Computed values

compound	symmetry	system	functional	remark	ΔE_sub [eV]
LaRuFeSi₂ (lanthanum ruthenium iron silicide)	I4̄m2	Y_La center, sublattice concentration 1/5	rSCAN	doubtful: it includes the strain energy of another functional's geometry	-0.08
beta-arsenic telluride	R3̄m	Cd_As center, sublattice concentration 1/14	rev-vdW-DF2	-	-0.36